Computed values

Formula; Space group; Case; Theory; Remark; Result
(101) surface of α-cristobalite SiO2 bearing 2.4 trimethylsiloxy and 2.4 OH groups per nm²; -; etch step (*O)Si(CH3)3 + HF(g) + H2O(g) → *OH + H2O(g) + SiF(CH3)3(g) (HF breaking the last Si-O back bond, with H2O as the proton's relay), in-plane supercell area: 1.63 nm2; transition-state theory on HSE06-D3(BJ)//r2SCAN+rVV10; r2SCAN+rVV10 missed its lab check on barriers; "log10 of the rate constant (s⁻¹) from the adsorbed state at 25 °C -18.4; log10 of the rate constant (s⁻¹) from the adsorbed state at 250 °C -5.5; log10 of the rate constant (s⁻¹) from the adsorbed state at 600 °C 1.3"
unsaturated Si bond on an Si atom bonded to one Ge, one O and one Si near the interface of HfO2/SiO2 on Si0.75Ge0.25(001) with the in-plane lattice constant of Si; -; 0.6 Å into the Si0.75Ge0.25 from interface 1, the upper (001) face of Si0.75Ge0.25 against SiO2, total charge 0, reaction: Si-H + H2S → Si-SH + H2; RPBE; "one path at one site in one model; an end point may not be fully relaxed; the reactants have a lower arrangement; the products have a lower arrangement; not checked against measurements"; reaction energy, ΔE 1.47 eV
SiH2I2* → SiH2I* + I* elementary reaction on Si-terminated PtSi ((011) facet, axes b < a < c) with an F precoverage of 5.1 per nm²; -; periodic surface cell of 1.58 square nanometres; optB88-vdW//rev-vdW-DF2; "the same calculation in rev-vdW-DF2 missed its lab check on clean surfaces' barriers; the barrier may be too high, as the path starts above the reactants' lowest state; the surface itself rearranges; the layer rearranges into a higher form than its reference, and a lower one may exist"; "reverse activation barrier from the separately adsorbed products 0.98 eV; transition-state energy referenced to the vapor-phase reactant 0.44 eV"
antipolar orthorhombic (Pbca) HfO2 with Mg on 6.25% of the cation sites and W on 6.25% of the cation sites; -; stress-free, one quasi-random Hf28Mg2W2O64 cell; DFT (PBEsol); not checked against measurements; energy above the polar orthorhombic phase (Pca2_1) -10.9 meV per formula unit
hydroxylated bixbyite Y2O3(111), with 3.1 bridging OH per nm²; -; etch step *Y + *OH + HF(g) + H2O(g) → *Y-F + H2O(g) + H2O(g) (HF turning OH into H2O, with H2O as the proton's relay), in-plane supercell area: 1.94 nm2; HSE06-D3(BJ)//r2SCAN+rVV10; "not checked against measurements; a higher saddle may lie on the way; a lower path may exist"; maximum energy climb along the path through desorption, from any state to a later one 1.86 eV
hydroxylated anatase TiO2(001) at a terminal OH coverage of 4.7 nm⁻²; -; "surface O atom (bonded to 2 Ti, and to Hf of the adsorbate; 1.1 Å below the adsorbate-free surface's top heavy atom) beside intact adsorbed HfCl4, at a coverage of 0.78/nm²"; PBEsol ΔSCF on r2SCAN+rVV10 geometries; "its lab check passed, but had no case like this; the real surface's full reconstruction is left out"; "O 1s binding energy (referenced to the vacuum level of the adsorbate-free surface, calibrated to one measured line) 535.90 eV; binding energy offset of the oxygen 1s photoemission peak from the substrate's own peak 0.21 eV"
4H-SiC; P63mc; As on Si's site next to interstitial N, in its lowest form at each charge; HSE06 hybrid DFT; "its two charges lie on unlike sites or axes; not checked against measurements"; "ε(0/+) − Ev 1.57 eV; pressure coefficient of the (+1/0) transition level relative to the valence band maximum -8 meV/GPa; rate of change with pressure of EC − ET for the (+1/0) level 10 meV/GPa"
clean MgO(100); -; ordered monolayer of the phosphonic acid C8H19O3P (R-PO(OH)2 → RPO3H* + H*, R = octyl, H* on a surface anion); optB88-vdW on rev-vdW-DF2 geometries; "not checked against measurements; a small difference, which magnifies errors; at one density or more, protons moved, so the layer isn't quite the equation's product; at one density or more, the molecules pull a cation off the surface, and may etch it"; ΔE_rxn per additional molecule for a coverage change from 3.79 to 4.55 nm⁻² (exothermic if negative) -5.7 eV
amorphous InGaZnO4 with a low mass density of 4.75 g cm⁻³; -; "Ga atom (bonded to 5 O; to 4 O without the defect; 3.49 Å from the defect) at interstitial H (charge -1; as a hydroxyl; nearest metals Zn at 2.6 Å, Zn at 2.7 Å, In at 3.0 Å, Ga at 3.5 Å and In at 3.8 Å)"; LAK on r2SCAN geometries; "such values missed their lab check; a learned potential made the glass; the structure isn't a minimum in HSE06; metals trap two of the electrons, and in HSE06 such forms are almost never as stable as charge +1; includes a lasting rearrangement of the glass"; gallium-71 quadrupolar coupling C_Q -19.7 MHz
gaseous Cu(acac)(py)⁻; -; doublet, anion of: (acetylacetonato)(pyridine)copper; ωB97X-D3(BJ); -; ZPVE 5.421 eV
HfO2; Pca21; Al on Hf's site next to Al on Hf's site, charge -1, spin 1/2, about C1 symmetry, nucleus: Al with 5 O at 1.87 to 2.18 Å, part of the defect, 2.73 Å from the atom with the most spin; DD-PBE0 on HSE06 geometries; "this charge is never the stable one; the electron may be partly the host's own; the isotropic part lacks core polarization"; "isotropic component of the aluminum-27 hyperfine interaction -4.60 MHz; ²⁷Al dipolar hyperfine coupling b (A∥ = a_iso + 2b) 0.57 MHz"
NH2 adsorbed on GaN(0001) with 3/4 of the surface Ga atoms capped by H; -; molecular adsorbate, areal density 0.95 nm⁻²; r2SCAN+rVV10; "not checked against measurements; the slab has an unscreened polarization field; at best metastable, as a reacted form is lower in r2SCAN+rVV10"; energy of adsorption, negative when adsorption is favorable -1.78 eV
interstitial O atom in the vicinity of the a-Al2O3/a-InGa3Zn2O8 interface; -; 4.4 Å into the amorphous InGa3Zn2O8 from interface 1, bonded to 1 In + 2 O at charge +2, bonded to 1 Ga + 1 In + 1 Zn at charge -2, Fermi level at the VBM of amorphous InGa3Zn2O8, against O2 molecules; r2SCAN meta-GGA; "one site in one model; its depth differs with its charge; not checked against measurements"; "E_f (q = +2) 0.45 eV; E_f (q = +1) 0.52 eV"
reactant complex of the gas-phase ligand exchange Ru(dmpd)2 + AlCl3 → Ru(dmpd)Cl + Al(dmpd)Cl2; -; "singlet; dmpd: 2,4-dimethylpentadienyl"; PW6B95-D3(BJ)//ωB97X-D3(BJ); not checked against measurements; 298 K enthalpy referenced to the isolated reactants -102.4 kJ/mol
aqueous conversion of [Ca(C6H4O2)(OH)(H2O)5]⁻ (distorted dodecahedral, singlet, ligand bound by 2 phenolic O) to [Ca(C6H4O2)(OH)(H2O)5]⁻ (pentagonal bipyramidal, singlet, ligand bound by 1 phenolic O); -; ligand, in any protonation state: catecholate; PBE0-D3(BJ)/SMD//B3LYP-D4 with no outer waters; not checked against measurements; standard Gibbs energy change at 25 °C -4.2 kJ/mol
a Si dangling bond (backed by two C and one N) with B in place of the Si near the interface of nitrided SiO2 on 4H-SiC(11-20); -; 0.7 Å into the 4H-SiC from interface 1; r2SCAN meta-GGA; "one site in one model; shallow levels aren't counted"; lowest-energy charge state throughout the 4H-SiC gap 0.00 e
β-Si3N4; P63/m; B on Si's site next to C on N's site, on the N site with 3 Si neighbours at a mean 1.73 Å, net spin 0 μB at charge +2 and 1 μB at charge +1; HISS; such values missed their lab check; free-to-bound emission linewidth at 0 K (electron capture in charge state +2) 0.61 eV
NH2 on acac-precovered Mo(321) (1.8 acac/nm²); -; 1.67 nm² cell, acac: acetylacetonate; r2SCAN+rVV10//rev-vdW-DF2; "the same calculation in rev-vdW-DF2 missed its lab check on clean surfaces; the layer has a lower arrangement that the search missed"; formation energy with NH3(g) and H2(g) as reference states -1.81 eV
clean (100) facet of the cubic polymorph of TaN (distorted structure); -; "C atom (in C12H30N4W; bonded to N and 3 C; one of 2 alike) of reacted W(NtBu)2(NMe2)2 (split into C10H24N3W (on N and Ta) and C2H6N (on Ta)), at a coverage of 0.65/nm²"; PBEsol ΔSCF on r2SCAN+rVV10 geometries; "not checked against measurements; the thin slab distorts; the surface is metastable, as it has a lower form; the slab is probably too thin, so it may be 0.4 eV off; other products may be lower; the hole is probably overscreened in this small cell"; core-level C 1s binding-energy shift (relative to C bonded to N and 3 C in gaseous W(NtBu)2(NMe2)2, after adding the adsorbate-free surface's work function) -0.95 eV
amorphous ternary oxide containing indium and zinc in a mole ratio of 1 to 1; -; "In atom (bonded to 5 O; 2.99 Å from the defect) at an O vacancy with one H 2.2 Å away (charge -1; as H on metal; the missing O was bonded to 2 In and 1 Zn; the metals nearest to the vacant site are Zn at 1.7 Å, In at 1.7 Å, In at 1.9 Å, Zn at 3.1 Å and Zn at 3.5 Å)"; LAK on r2SCAN geometries; "such values missed their lab check, which had only other elements; a learned potential made the glass; it may ionize in a larger cell; metals trap two of the electrons, and in HSE06 such forms are almost never as stable as charge +1"; QCC C_Q for In-115 138 MHz
β-Ga2O3; C2/m; Al on Ga's site next to Ti on Ga's site, charge 0, spin 1/2, on the Ga site with 6 O at a mean 2.00 Å and the Ga site with 6 O at a mean 2.00 Å, about C1 symmetry, nucleus: Ga with 4 O at 1.83 to 1.86 Å, 3.46 Å from the atom with the most spin; r2SCAN on HSE06 geometries; -; "⁶⁹Ga nuclear quadrupole coupling eQV_zz/h 14.7 MHz; Voronoi atomic spin population ρ 0.000 electrons"
a-In–Ga–Zn–O with cation ratio In:Ga:Zn = 1:1:4; -; "O atom (bonded to 1 In and 3 Zn; to 1 In and 2 Zn without the defect; 2.68 Å from the defect) at interstitial H (charge -1; as H on metal; nearest metals Zn at 1.9 Å, In at 1.9 Å, Zn at 2.2 Å, Zn at 2.5 Å and Zn at 3.2 Å)"; r2SCAN meta-GGA; "not checked against measurements; a learned potential made the glass; usually not the lowest form at this charge; includes a lasting rearrangement of the glass; without the cell's charged background, about 0.2 eV higher per unit of positive charge; with the core hole its sign may differ"; "initial-state O 1s core-level binding energy shift relative to the O average in the defect-free film -0.14 eV; O 1s binding energy shift without final-state effects, relative to the same atom in the absence of the defect -0.09 eV"
corundum (Al2O3); -; La replacing Al (La_Al), charge q = 0, with off-site relaxation of La; r2SCAN + T-matrix; not checked against measurements; lowest resonance frequency of phonon scattering from scattering phase shifts, sharp and broad resonances alike 3.6 THz
amorphous ternary oxide containing indium and gallium in a mole ratio of 1 to 5; -; "13 non-hydroxyl O atoms (those within 4 Å of the defect) at interstitial H (charge +1; as a hydroxyl; nearest metals Ga at 2.5 Å, Ga at 2.6 Å, In at 2.8 Å, Ga at 2.8 Å and In at 2.9 Å)"; r2SCAN meta-GGA; "not checked against measurements; a learned potential made the glass; without the cell's charged background, about 0.2 eV higher per unit of positive charge"; site-averaged initial-state O 1s CLBE shift relative to the same sites without the defect 0.11 eV